DFT results

RbTlB2Br8 [R-3] / r2SCAN+rVV10 / distance to the convex hull 6 meV/atom / cohesive energy Ec 3.19 eV atom⁻¹ / calculated density 4.33 g/cm3 / heat of formation with spin-orbit effects included -0.869 eV atom⁻¹
La2Sc4Sn3O2 [I4/mmm] / DFT-r2SCAN / La-site Vzz 1.51 ×10²¹ V/m² / EFG asymmetry parameter η at the La site 0.00 / magnitude of the La quadrupole coupling constant 7.50 MHz / highest NQR transition frequency for La 1.61 MHz / Sc-site Vzz -2.06 ×10²¹ V/m² / EFG asymmetry parameter η at the Sc site 0.35
C17H6F4I2N2O [P-1] / r2SCAN+rVV10 / C–H nearest-neighbor distance 1.08 Å / C–O nearest-neighbor distance 1.22 Å / C–N nearest-neighbor distance 1.32 Å / C–F nearest-neighbor distance 1.33 Å / smallest carbon–carbon separation d_min 1.38 Å / C–I nearest-neighbor distance 2.08 Å
Zr4RuCu3 [P4/mmm] / DFT-r2SCAN / E_f -0.25 eV atom⁻¹
Y6Pt2C [P21/c] / DFT-r2SCAN / C-site Vzz -0.39 ×10²¹ V/m² / EFG asymmetry parameter η at the C site 0.55
NaGaSiO4 [P63] / r2SCAN + SOC / spin-orbit-induced spin splitting in the valence band 0.00 meV / energy separation of the spin-split conduction bands 0.00 meV
CdBeS2 [I-42d] / DFT-r2SCAN / electron effective mass for density of states calculations 0.29 m₀ / effective DOS Nc (T = 300 K) 3.9e+18 per cm³ / energy separation to the next conduction band 0.45 eV / effective mass of holes 0.87 m₀ / density-of-states mass md* for holes 0.95 m₀ / effective valence band density of states (300 K) 2.3e+19 per cm³
TiRhAl [P63/mmc] / DFT-r2SCAN / bare intraband plasma frequency ħω_p 3.70 eV / lowest unscreened intraband plasma energy over electric-field directions 3.14 eV / lowest bulk plasmon energy 17.51 eV / plasmonic FOM (−Re ε/Im ε) at 633 nm 0.28 / solar absorptance αs (opaque) 37 % / luminous transmittance of a 10 nm thick film 22 %
LaYPdAu [F-43m] / DFT-r2SCAN / volume per atom 24.1 Å3/atom
ordered MgSe0.75S0.25 [Pm-3m] / DFT-r2SCAN / pressure derivative of the band gap 26.8 meV/GPa / computed ∂Eg/∂(ln V) -1.85 eV / computed volume deformation potential of the minimum direct band gap -1.85 eV / bulk modulus 69.0 GPa
Al2Te2Se [Imm2] / r2SCAN+rVV10 / C11 75.8 GPa / C12 5.6 GPa / C13 17.2 GPa / C22 82.6 GPa / C23 18.6 GPa / C33 37.6 GPa
Zr6PdBi2 [P-62m] / DFT-r2SCAN / C11 192 GPa / C12 85.4 GPa / C13 77.1 GPa / C33 165 GPa / C44 70.0 GPa
C14H6AgN7O3 [Cm] / r2SCAN+rVV10 / E_f 0.14 eV atom⁻¹
Y2Rh5GaB2 [P4/mbm] / DFT-r2SCAN / B-site Vzz -0.36 ×10²¹ V/m² / EFG asymmetry parameter η at the B site 0.55 / magnitude of the B quadrupole coupling constant 0.351 MHz / highest NQR transition frequency for B 0.184 MHz
Pd5As [C2/m] / DFT-r2SCAN / E_f -0.27 eV atom⁻¹
PtAgAu6 [P4/mmm] / DFT-r2SCAN / color coordinate L* 81 / a* coordinate in CIELAB color space 2 / CIELAB b* (+ yellow, − blue) 5 / chroma in the CIE L*a*b* colour space 6
Bi2Se [P-3m1] / r2SCAN+rVV10 / reflectivity for light of wavelength 450 nm 68 % / reflectivity for light of wavelength 550 nm 68 % / reflectivity for light of wavelength 633 nm 58 % / reflectivity for light of wavelength 650 nm 57 %
WCr8 [I4/mmm] / DFT-r2SCAN / density of states at the Fermi energy including spin-orbit interaction 0.16 per eV per atom / cohesive energy with SOC 3.87 eV atom⁻¹
YMgZn [Pnma] / DFT-r2SCAN / mean Bader charge on yttrium atoms 1.38 e / mean Bader charge on magnesium atoms 1.02 e / mean Bader charge on zinc atoms -2.40 e
Pd6PtSn12 [R-3] / DFT-r2SCAN / E_f -0.32 eV atom⁻¹
Sr2MgPt3Ge4 [P-4m2] / DFT-r2SCAN / per-atom electron population of the occupied Pt(5d) states 9.1 / occupied Pt 5d band center relative to the Fermi level -3.64 eV / per-atom electron population of the occupied Ge(4s) states 1.6 / occupied Ge 4s band center relative to the Fermi level -8.76 eV / per-atom electron population of the occupied Ge(4p) states 3.2 / occupied Ge 4p band center relative to the Fermi level -3.08 eV
SrLaCuSi3 [Fmmm] / DFT-r2SCAN / partial DOS of Sr 4d states at EF per eV and Sr atom 0.68 / partial DOS of La 5d states at EF per eV and La atom 0.95 / partial DOS of La 4f states at EF per eV and La atom 0.083 / partial DOS of Cu 3d states at EF per eV and Cu atom 0.077 / partial DOS of Si 3p states at EF per eV and Si atom 0.19
Bi4CrS7 [C2/m] / DFT-HSE06 / computed minimum vertical gap between the valence and conduction bands 0.76 eV
La2OBr3 [C2/m] / r2SCAN + SOC / spin-orbit-induced spin splitting in the valence band 0.00 meV / linear spin-splitting coefficient for holes 0.00 eV Å / energy separation of the spin-split conduction bands 0.00 meV / conduction-band spin-splitting coefficient α 0.00 eV Å
NiIrPt [P4/nmm] / DFT-r2SCAN / mean Bader charge on nickel atoms 0.38 e / mean Bader charge on iridium atoms -0.15 e / mean Bader charge on platinum atoms -0.23 e
BiScRuO6 [P-31c] / DFT-r2SCAN / E_f -1.82 eV atom⁻¹
Tm5Ir3 [P63/mcm] / DFT-r2SCAN / density of states at the Fermi energy including spin-orbit interaction 0.52 per eV per atom
YFe8Al4 [I4/mmm] / DFT-r2SCAN / g(EF) 0.60 per eV per atom
Pd2RhSe2 [Ibam] / DFT-r2SCAN / g(EF) 0.40 per eV per atom
CsSmCdTe3 [Cmcm] / r2SCAN+rVV10 shifted to the HSE06 gap / long-wavelength limit of the optical refractive index n∞ 2.54 / electronic dielectric constant 6.47 / real refractive index (589 nm) 2.85 / Δn (long-wavelength limit) 0.156 / birefringence Δn at 589 nm 0.295 / direct absorption onset at α = 1 μm⁻¹ 2.31 eV
Ba3ZnIrO6 [C2/c] / DFT-r2SCAN / effective mass of electrons at an angle of 12° to the normal of the (100) plane 3.8 m₀ / me* (12° from [001]) 9.9 m₀ / electron effective mass along [010] 15 m₀
Bi2O(SeO4)2 [P-1] / DFT-r2SCAN / Se–O nearest-neighbor distance 1.62 Å / Bi–O nearest-neighbor distance 2.09 Å